Simulation summary

| formula | symmetry | system | theory | remark | result |
|---|---|---|---|---|---|
| bond scission in CH2NCH* to give CH2* and HCN* on NiSi(010) with a mixed Ni–Si termination (axis convention b < a < c) | - | - | harmonic transition-state theory on optB88-vdW//rev-vdW-DF2 | the same calculation in rev-vdW-DF2 missed its lab check on barriers | log10 of the forward rate constant in s⁻¹ at 200 °C 1.8; log10 of the forward rate constant in s⁻¹ at 300 °C 3.9; log10 of the forward rate constant in s⁻¹ at 400 °C 5.4; log10 k_b (s⁻¹ per site, unit coverages) at 300 °C 0.0 |
| InGaZnO4 in the amorphous phase | - | Zn atom (bonded to 4 O; 3.71 Å from the defect) at an O vacancy holding two H (charge +2; as one H on metal and a hydroxyl; the missing O was bonded to 2 In, 1 Ga and 1 Zn; nearest metals Ga at 2.0 Å, In at 2.2 Å, Zn at 2.5 Å, In at 2.5 Å and Zn at 3.2 Å) | r2SCAN | not checked against measurements; a learned potential made the glass; without the cell's charged background, about 0.2 eV higher per unit of positive charge; with the core hole its sign may differ | initial-state Zn 1s binding energy relative to the average for zinc in the defect-free film 0.43 eV; defect-induced initial-state shift in the Zn 1s binding energy of the same atom 0.06 eV |
| unimolecular gas-phase decomposition of CF3CH2OCF2CHF2 to CHF2CF2OCH2 + CF3 | - | parent molecule: 1,1,2,2-tetrafluoroethyl 2,2,2-trifluoroethyl ether | r2SCAN-D4//ωB97X-D3(BJ) | not checked against measurements | bond dissociation energy at 0 K 3.73 eV |
| gaseous MgF(NH2) | - | name: amidofluoromagnesium | ωB97X-D3(BJ) | - | distance between Mg and F 1.763 Å; distance between Mg and N 1.880 Å; F–Mg–N angle 180 ° |
| F on O's site in amorphous In-Ga oxide (In:Ga = 1:1) | - | at an O site originally bonded to Ga at 1.88 Å, Ga at 1.93 Å, In at 2.17 Å | HSE06 | a learned potential made the glass; not checked against measurements; one site in one model; includes a lasting rearrangement of the glass | energy of the oxygen vacancy filling reaction with half a molecule of F2 (defect charge 0 unfilled and +1 filled, Fermi level at the conduction band minimum, negative if favoured) -4.98 eV; energy of the oxygen vacancy filling reaction with half a molecule of F2 (defect charge +2 unfilled and +1 filled, Fermi level at the conduction band minimum, negative if favoured) -4.26 eV |
| dissociative ionization of gas-phase PtF6 by electron impact to give PtF5⁺ + F + 2e⁻ | - | - | B2GP-PLYP-D3(BJ)//ωB97X-D3(BJ) | not checked against measurements | 0 K thermochemical limit for the reaction 15.16 eV |
| reaction AsBr2(g) + e⁻ → AsBr(g) + Br⁻(g) | - | - | PBE0-D3(BJ)//ωB97X-D3(BJ) | not checked against measurements | 0 K thermochemical limit for the reaction -0.59 eV |
| tetragonal PbTiO3 | P4mm | interstitial Co | DD-RSH-CAM | - | minimum Co–O interatomic distance in charge state +3 1.80 Å; minimum Co–O interatomic distance in charge state +2 1.95 Å; minimum Co–O interatomic distance in charge state +1 1.95 Å |
| polar orthorhombic (Pca21) Hf0.5Zr0.5O2 with Gd on 3.12% of the cation sites, Ga on 3.12% of the cation sites and compensating vacancies on 1.56% of the O sites | - | stress-free, one quasi-random Hf15Zr15GdGaO63 cell | HSE06 | not checked against measurements | a lattice parameter 5.256 Å; b 5.055 Å; c-axis lattice constant 5.087 Å |
| the reaction BCl2* → BCl* + Cl* on Ir(111) | - | - | harmonic transition-state theory on optB88-vdW//rev-vdW-DF2 | the same calculation in rev-vdW-DF2 missed its lab check on barriers | log10 of the forward rate constant in s⁻¹ at 200 °C 12.0; log10 of the forward rate constant in s⁻¹ at 300 °C 12.2; log10 of the forward rate constant in s⁻¹ at 400 °C 12.3; log10 k_b (s⁻¹ per site, unit coverages) at 300 °C 6.4 |
| Mg_Zn defect near the interface between amorphous Al2O3 and the amorphous InGaZn4O7 beneath it | - | a-InGaZn4O7 side of interface 1, d = 2.4 Å | HISS | one site in one model; shallow levels aren't counted | stable charge state q for any E_F in the a-InGaZn4O7 gap 0.00 e |
| gas-phase EI fragmentation pathway SnCl(NH2)2 + e⁻ → [SnCl(NH2)]⁺ + NH2 + 2e⁻ | - | - | ωB97M-V//ωB97X-D3(BJ) | not checked against measurements | 0 K thermochemical limit for the reaction 10.21 eV |
| Cl-covered Si(001)-2×1 | - | reaction P(SiH3)3(g) + Cl* → P(SiH3)2* + SiH3Cl(g) (exchange with a surface group; the two bonds swap partners) at a surface Ge atom next to Ge, 2.36 nm² cell | r2SCAN+rVV10 | not checked against measurements; includes a rearrangement after desorption | overall barrier height, largest energy difference between any state and a later, higher one, counting desorption 0.97 eV |
| RP-phase Ba2HfO4 | - | I4/mmm space group, no applied stress, a ≤ b in the frame of the ideal RP cell | PBEsol on r2SCAN+rVV10 geometries | not checked against measurements | average barium Born charge along a 2.57 e; average Z*_bb(Ba) 2.57 e; ⟨Z*_cc⟩ of Ba 2.98 e; average hafnium Born charge along a 5.71 e; average Z*_bb(Hf) 5.71 e; ⟨Z*_cc⟩ of Hf 5.05 e |
| HfAuGa intermetallic | P-6m2, hexagonal | r2SCAN lattice parameters and atomic positions | PBEsol | - | G/A (ballistic) across (0001) 0.228 ×10¹⁵ S/m²; G/A (ballistic) across (10-10) 0.214 ×10¹⁵ S/m²; G/A (ballistic) across (11-20) 0.216 ×10¹⁵ S/m²; G/A (ballistic) across (10-11) 0.226 ×10¹⁵ S/m² |
| the second transition state in the aqueous cleavage of the Sc-N bond of Sc(OH)2(H2O)-NHSc(OH)2(H2O) (a cluster model of ScN) by HF | - | 3 further explicit waters, etchant at 1 mol/L, a path on which the metal first binds the new group; at this point: Sc-N breaks and H transfer | ωB97M-V/SMD//B3LYP-D4 | - | Wiberg bond index (WBI) for the Sc-N bond to the departing group 0.12; intrinsic atomic orbital partial charge on the central scandium atom 1.42 e; IAO charge q(N) of the leaving atom -1.03 e |
| CH3N(ads) on Ru(10-15) | - | - | rev-vdW-DF2 | this method missed its lab check | formation energy w.r.t. CH4(g) + NH3(g) + H2(g) -0.02 eV |
| gas-phase ligand exchange between WCl5 and SiH(CH3)3 to form WHCl4 and SiCl(CH3)3 | - | - | transition-state theory with Eckart tunneling on PW6B95-D3(BJ)//ωB97X-D3(BJ) | not checked against measurements; strong spin-orbit coupling is left out | log10 rate constant (cm3 molecule-1 s-1, 100 °C, high-P limit) -18.0; log10 rate constant (cm3 molecule-1 s-1, 200 °C, high-P limit) -17.3; log10 rate constant (cm3 molecule-1 s-1, 300 °C, high-P limit) -16.9; log10 rate constant (cm3 molecule-1 s-1, 400 °C, high-P limit) -16.5 |
| In-Ga-Zn oxide (amorphous, 1:1:4 metal atomic ratio) | - | O atom (bonded to 1 Ga and 2 Zn; 3.01 Å from the defect) at an O vacancy (charge +2; the missing O was bonded to 4 Zn; nearest metals Zn at 2.0 Å, Zn at 2.1 Å, Zn at 2.2 Å, Zn at 2.8 Å and Zn at 3.3 Å) | r2SCAN | such values missed their lab check; a learned potential made the glass | ¹⁷O quadrupolar coupling constant C_Q 3.03 MHz; η_Q 0.48 |
| RuAl intermetallic | Pm-3m, cubic | decohesion between adjacent (100) planes, interlayer spacing 1.49 Å at the cut, Ru termination on one face and Al on the other | r2SCAN | r2SCAN probably overstates the clean faces' magnetism | unrelaxed E_sep (opening δ = 0.15 Å) 0.137 J m-2; unrelaxed E_sep (opening δ = 0.3 Å) 0.488 J m-2; unrelaxed E_sep (opening δ = 0.45 Å) 0.950 J m-2; unrelaxed E_sep (opening δ = 0.6 Å) 1.484 J m-2; unrelaxed E_sep (opening δ = 0.67 Å) 1.743 J m-2; unrelaxed E_sep (opening δ = 0.8 Å) 2.221 J m-2 |
| gaseous SnF4(OMe2) | - | name: (dimethyl ether)tetrafluorotin | ωB97M-V without VV10//ωB97X-D3(BJ) | - | μ 6.30 D |
| gas-phase dissociative ionization e⁻ + Ge2H4 → GeH2⁺ (as loosely held pieces) + GeH2 + 2 e⁻ | - | parent molecule: digermene | B2GP-PLYP-D3(BJ)//ωB97X-D3(BJ) | not checked against measurements | 0 K thermochemical limit for the reaction 10.68 eV |
| clean tungsten (110) surface | - | MoCl5 adsorbed on a full inhibitor layer of (dimethylamino)dimethyl(octyl)silane (bound by SiMe2(nOct)(NMe2) → SiC11H26N* + CH3*; 1.3 per nm²), less one molecule per cell,, A = 1.48 nm² per cell | r2SCAN+rVV10 | not checked against measurements; the inhibitors move aside, over an unknown barrier | molecular ΔE_ads (negative for binding) -6.85 eV |
| gas-phase formation of Zr(SiH3)F3 and HF from ZrF4 and SiH4 by silylation | - | - | transition-state theory with Eckart tunneling on PBE0-D3(BJ)//ωB97X-D3(BJ) | not checked against measurements | log10 rate constant (cm3 molecule-1 s-1, 100 °C, high-P limit) -38.4; log10 rate constant (cm3 molecule-1 s-1, 200 °C, high-P limit) -32.8; log10 rate constant (cm3 molecule-1 s-1, 300 °C, high-P limit) -29.1; log10 rate constant (cm3 molecule-1 s-1, 400 °C, high-P limit) -26.4 |